Simulation summary

[r2SCAN + Landauer transport] fcc Cu Σ5 (310)[001] symmetric tilt grain boundary with Ti segregant, substitutional at Cu site, 1.24 solute atoms/nm² (remark: this method missed its lab check on pure metals' clean boundaries; what a magnetic solute adds depends strongly on the functional; the functionals differ on the solute's moment; may not be converged): specific resistance of one spin channel alone (spin up) = 0.676 fΩ m², specific resistance of one spin channel alone (spin down) = 0.523 fΩ m²
[PBEsol + Landauer transport] substitutional Co on the Al site of the Σ9(221)[1-10] symmetric tilt grain boundary in CsCl-type NiAl, solute coverage 1.35 atoms/nm² (remark: the same calculation in r2SCAN missed its lab check on pure metals' clean boundaries; a lower structure may exist; what a magnetic solute adds depends strongly on the functional; may not be converged): specific resistance of one spin channel alone (spin up) = 2.20 fΩ m², specific resistance of one spin channel alone (spin down) = 2.41 fΩ m²